DFT results

formula & space group & system & functional & remark & γ_surf [J m-2] & measured \\
\hline
copper (Cu) & Im-3m, cubic & (2 1 1) face & r2SCAN & - & 1.70 & Cu (fcc, Fm-3m): mean surface energy = 1.75 J/m² \\
Y8CN3 & R-3m, rhombohedral & (01-15) face & r2SCAN & - & 1.11 & - \\
Er2MgGa2 & P4/mbm, tetragonal & (1 0 0) face & r2SCAN & - & 1.38 & - \\
Mg2ZnSe2S & Cmc2_1, orthorhombic & (3 1 0) face & r2SCAN & - & 0.50 & - \\
Hf2ZnN & P63/mmc & (10-11) surface & r2SCAN & - & 1.76 & - \\
Dion–Jacobson RbLaNb2O7 & P4/mmm, tetragonal & (0 0 1) face & r2SCAN & may be polar & 1.20 & - \\
VZn2 & I4/mmm, tetragonal & (1 0 9) face & r2SCAN & - & 1.66 & - \\
NaPd4Zn8 & I4/mmm & (101) surface & r2SCAN & - & 1.13 & - \\
Ti2GaGe3 & C222, orthorhombic & (2 0 1) face & r2SCAN & - & 1.48 & - \\
V & Im-3m & (411) surface & r2SCAN & - & 2.84 & V (bcc, Im-3m): mean surface energy = 2.5 J/m² \\
Cu13Ag7 & P1, triclinic & (0 1 1) face & r2SCAN & - & 1.20 & - \\
ordered Ga0.5Al0.5N & P3m1, trigonal & (01-13) face & r²SCAN+rVV10 & - & 2.94 & - \\
Mn4FeCo3 & Immm, orthorhombic & (0 1 0) face & r2SCAN & - & 2.31 & - \\
CaFe2O4-type calcium gallate & - & (0 1 1) face & r2SCAN & - & 1.50 & - \\
Cu3FeS4 & I-42m, tetragonal & (1 0 3) face & r2SCAN & - & 0.62 & - \\
Hf2GaC & P6_3/mmc, hexagonal & (20-21) face & r2SCAN & - & 2.09 & - \\